Simulation summary

YRh3 (space group P6_3/mmc), r2SCAN-relaxed structure; DFT (r2SCAN); Fermi velocity averaged over the Fermi surface 3.81 ×10⁵ m/s
4H-SiC (space group P63mc), interstitial O, 4H polytype, charge +1, spin 1/2, about Cs symmetry, nucleus: O with 1 C at 1.39 Å and 2 Si at 1.76 Å, part of the defect, 1.39 Å from the atom with the most spin; DD-PBE0 on HSE06 geometries; ¹⁷O Fermi contact term -2.65 MHz; ¹⁷O dipolar hyperfine coupling T (A∥ = a_iso + 2T) -9.95 MHz; CQ(¹⁷O) 9.90 MHz; Voronoi atomic spin population ρ 0.054 electrons
a-InGaZnO4 at a low density of 4.75 g/cm³, O atom (bonded to 1 Ga and 3 Zn at 1.90 to 2.07 Å), undefected host, quenched structure no. 6; HSE06 on r2SCAN geometries (remark: such values missed their lab check; a learned potential made the glass); ¹⁷O NMR quadrupolar coupling parameter C_Q -3.31 MHz
hydroxylated α-Al2O3(0001) (15.3 nm⁻² bridging OH) with 4.4 nm⁻² adsorbed HF, cell area 1.37 nm²; r2SCAN+rVV10 (remark: a rebuilt layer, which a real surface needn't reach); mean Bader charge before the modification, lifted surface O bonded to 1 H of the added atoms -1.47 e; mean Bader charge after the modification, lifted surface O bonded to 1 H of the added atoms -1.23 e
Si_Zr in TiN(111)/o-Hf0.5Zr0.5O2/TiN(111) (O excess of 5.6 nm⁻²), depth 3.2 Å in the orthorhombic Hf0.5Zr0.5O2 film, measured from the electrode's outer plane at interface 2, site with 6 O nearest neighbors, 6.3×10¹³ cm⁻²; DFT (r2SCAN) (remark: one site in one model); number of electrons donated to the metal gate by the defect, Bader partitioning 0.02; distance from the Si atom to its nearest bonded neighbour, O 1.62 angstrom; Bader charge of the Si atom 3.31 e
gas-phase dissociative ionization e⁻ + n-C3F7OCF=CF2 → CF3CF2CFOCFCF2 + F⁺ + 2 e⁻, parent molecule: perfluoro(propyl vinyl ether); r2SCAN-D4//ωB97X-D3(BJ); thermochemical onset at 0 K 22.54 eV
gas-phase dissociative ionization e⁻ + IrCp(NMe3) → Ir(NMe3)⁺ (rearranged) + Cp + 2 e⁻; r2SCAN-D4//ωB97X-D3(BJ) (remark: not checked against measurements); thermochemical onset at 0 K 9.16 eV
gas-phase reaction Zn(iPr-amd)(C2H5) → ZnH(iPr-amd) + C2H4, iPr-amd: N,N'-diisopropylacetamidinate; ωB97M-V//PBE0-D3(BJ) (remark: not checked against measurements); heat of reaction, ΔH, at 298 K 97.4 kJ mol⁻¹
bare Ru(0001) slab, reaction HfCp(NMe2)3 → C11H22HfN3* + H* (by C-H scission; HfCp(NMe2)3 = (cyclopentadienyl)tris(dimethylamido)hafnium) at a full inhibitor layer of acetylacetone (enol) (bound by Hacac → C5H7O2* + ½ H2; 2.5 per nm²), A = 1.57 nm², P = 10 Pa; transition-state theory on rev-vdW-DF2//r2SCAN+rVV10 (remark: not checked against measurements; the inhibitors move aside, over an unknown barrier; with estimated vibrations); lg(k/s⁻¹) for the reaction starting from the adsorbed state, 250 °C -3.5
antimony substituted for one titanium atom lying 4.2 Å beneath the aluminum-terminated (110) surface of gamma TiAl, indices in the basis of the four-atom cell's lattice vectors; rev-vdW-DF2 (remark: this method missed its lab check on pure metals); substitution energy E_sub with SbH3 gas minus 3/2 H2 as the Sb reservoir and solid Ti as the Ti reservoir -0.47 eV
clean W(110) vs. a-Si3N4, σ(NH2) = 4.3 nm⁻², σ(NH) = 4.3 nm⁻², initial uptake of tetrakis(ethylmethylamido)hafnium after the inhibitor acetic acid (100 Pa; a layer with a one-molecule gap in each cell wherever it stays), precursor supplied at 10 Pa; transition-state theory on r2SCAN+rVV10 (no better than guessing on published processes) (remark: this method missed its lab check on sticking probabilities; first steps on ideal surfaces, not a film's selectivity; one patch of a glass that a learned potential made; the slab has a lower form; this approach missed its lab check on selectivity; uptake on Si3N4 may be too low; uptake on W(110) is rough); base-10 logarithm of the uptake rate on W(110) relative to Si3N4 at 150 °C -14.1; base-10 logarithm of the uptake rate on W(110) relative to Si3N4 at 250 °C -11.8; base-10 logarithm of the uptake rate on W(110) relative to Si3N4 at 350 °C -10.2
O-site N dopant in amorphous InGaZnO (In/Ga/Zn = 2/2/1), on a threefold-coordinated O site with Ga (1.85, 1.86 Å) and In (2.25 Å) neighbors in the pristine host; HSE06 (relaxed in HSE06) (remark: a learned potential made the glass; not checked against measurements, and a related check on crystals missed; one site in one model); correlation energy U 0.56 eV
rhombohedral Bi2Te3, F_Te, 3a site, CN = 6 (Bi), d_avg = 3.27 Å; r2SCAN+rVV10 with HSE06 band edges (remark: this method missed its lab check); highest stable charge q 1 e; lowest stable net charge -1 e
C (space group Fd-3m), interstitial C next to interstitial C, charge +1, C2h symmetry, local vibrational mode: the 4th highest of 5 found about its light atoms; DFT (r2SCAN) (remark: the defect has a further local mode, which wasn't calculated); Δω_harm (¹²C→¹³C at both defect C atoms) -10.7 cm-1
YF3 bulk phase (space group Pnma), etch reaction YF3(s) + HCl(g) → YF2Cl(g) + HF(g); rev-vdW-DF2//r2SCAN+rVV10 (remark: only r2SCAN+rVV10 has a lab check's verdict); ΔE_overall per atom removed 4.19 eV
Al3Sc (space group Pm-3m), freestanding 3.06-nm-thick (100)-oriented thin film, 15 atomic planes, both outermost planes Al, [010] transport at 300 K, from projections onto atom-centered spheres; DFT (r2SCAN); fraction of the ballistic conductance carried by surface states (more than 75% of their weight within 5 Å of the surface) 1 %
Mo(110) (clean surface), surface Mo atom (bonded to 10 Mo, and to Cl of the adsorbate; level with the adsorbate-free surface's top heavy atom; one of 2 alike) beside the adsorbed product of the step HfCl4 → HfCl3* + Cl*, coverage = 0.89/nm2; r2SCAN+rVV10 (remark: the product may have lower forms); shortest Mo–Mo bond length 2.66 angstrom; largest bond length d(Mo–Mo) 3.14 angstrom; Mo–Cl(ads) bond length 2.56 angstrom
gas-phase dissociation n-C3F7OCH3⁺ (in loosely held pieces) → CF3CF2CF2OCH2 + H⁺, parent molecule: heptafluoropropyl methyl ether; ωB97M-V//ωB97X-D3(BJ) (remark: not checked against measurements); dissociation energy (T = 0 K) 6.76 eV
CH4/δ-Ni2Si(100) (Ni-terminated, axes b < a < c); detailed balance with unit sticking on optB88-vdW//rev-vdW-DF2 (remark: the same calculation in rev-vdW-DF2 missed its lab check on binding energies); desorption rate constant at 200 °C, log10(k/s⁻¹) 11.2; desorption rate constant at 300 °C, log10(k/s⁻¹) 11.5; desorption rate constant at 400 °C, log10(k/s⁻¹) 11.7
clean amorphous HfO2 surface, etch step (*Br)2(*O)2HfBr2 → the surface without it + HfBr4(g) (HfBr4 leaving; once the site has reacted with 4 HBr), cell area 1.19 nm²; RPBE//r2SCAN+rVV10 (remark: not checked against measurements; it's only for a move to another site; one patch of a glass that a learned potential made); surface reaction energy before product desorption -0.64 eV
wurtzite Al0.83Sc0.17N with Gd on 2.08% of the cation sites, stress-free, one quasi-random Al39Sc8GdN48 cell; r2SCAN+rVV10 (remark: this method missed its lab check); k_t² 11.9 %
initially bare Cu(100), after adsorbing 11.8 O per nm², removal of one surface atom as Cu(g), 1.01 nm² cell; RPBE//r2SCAN+rVV10 (remark: not checked against measurements; a rebuilt layer, which a real surface needn't reach; an upper bound); lowest-energy removal cost among the sites examined, any ligands taken off the surface 3.06 eV
aqueous-phase Si–O bond scission in the SiO2 model cluster Si(OH)2F-OSi(OH)3 by H2O with the assistance of ethylenediamine (EDA), 1 M etchant, 3 more waters treated explicitly, associative channel; PBE0-D3(BJ)/SMD//B3LYP-D4 (remark: this method missed its lab check); ΔG of the reactant complex vs. separated reactants (25 °C) -33.1 kJ mol⁻¹; ΔG‡(TS1) vs. separated reactants (Si–O formation + H transfer, 25 °C) 11.0 kJ mol⁻¹; Gibbs energy of the addition intermediate at 25 °C measured from the isolated reactants -14.7 kJ mol⁻¹; G(TS2) − G(separated reactants) for Si–O bond breaking with H transfer at 25 °C 20.4 kJ mol⁻¹; ΔGPC relative to isolated reactants (T = 25 °C) -16.5 kJ mol⁻¹
YPtSn (space group Pnma), r2SCAN-optimized geometry with lattice parameters b < a < c; r2SCAN + Boltzmann transport with a constant relaxation time (remark: this method missed its lab check on Hall coefficients for a constant mean free path; a component's sign depends on the scattering that is assumed; so anisotropic that a polycrystal's value can lie far from the mean); ordinary low-field Hall coefficient RH for B ∥ a at 295 K (negative for electrons) 8.42 ×10⁻¹⁰ m³/C; ordinary RH at 295 K (H ∥ b, low-field limit, negative if electron-like) 0.473 ×10⁻¹⁰ m³/C; low-field ordinary Hall coefficient RH at 295 K for B ∥ c 4.77 ×10⁻¹⁰ m³/C; direction-averaged ordinary low-field Hall coefficient RH at 295 K (negative for electrons) 4.55 ×10⁻¹⁰ m³/C